Computed values

At the r2SCAN meta-GGA level, the iodine interstitial in cubic trinickel silicide (Ni$_3$Si) [Pm$\bar{3}$m, No. 221] (another low site, I takes a site of Si and pushes that atom out, I next to 12 Ni, host Si/Ni displaced off the lattice sites, 0.02 Å from the nearest ideal Si site) shows a Bader charge of I of 0.01 e and a Bader volume of I of 16.8 Å³. According to r2SCAN meta-GGA, one I atom captured by the Ti monovacancy in orthorhombic titanium monosilicide (TiSi) [Pnma, No. 62] (I with 6 Si and 4 Ti neighbors, host Si shifted off the regular lattice positions) has a Bader charge of I of -0.69 e and a Bader volume of I of 23.7 Å³. According to r²SCAN on r²SCAN+rVV10 geometries, an I atom (in I3Si; bonded to Si) of reacted SiI4 (split into I3Si (on Hf and O) and I (on Hf)) on clean m-HfO$_2$($\bar{1}$11) (coverage 0.76 × 10¹⁴ cm⁻²) (remark: other products may be lower) has a Bader charge of I (ground state) of -0.49 e, a Bader charge of I (with the core hole, counting its charge) of 0.13 e and an adsorbate's gain of Bader electrons with the core hole (which overstates the charge transfer) of 0.16. According to r2SCAN meta-GGA, migration of the iodine interstitial in trigonal Al$_3$Ni$_2$ [P$\bar{3}$m1, No. 164] (equilibrium configuration I replacing Al (host Al ejected), highest transition state on the [001] path, 6 Ni and 7 Al nearest neighbours, Al sublattice displaced off ideal sites) has a Bader charge of I of -0.40 e and a Bader volume of I of 21.6 Å³. At the r²SCAN on r²SCAN+rVV10 geometries level, an I atom (bonded to Si, and to 2 Ni of the surface) of intact adsorbed SiI4 on clean NiSi(010) (Pnma setting, b the shortest axis) (coverage 0.89 × 10¹⁴ cm⁻²) (remark: the thin slab distorts; the surface is metastable, as it has a lower form; partly dissociated, with a bond stretched by over 18%; at best metastable, as a reacted form is lower) shows a Bader charge of I (ground state) of -0.31 e, a Bader charge of I (with the core hole, counting its charge) of 0.03 e and an adsorbate's gain of Bader electrons with the core hole (which overstates the charge transfer) of 0.74.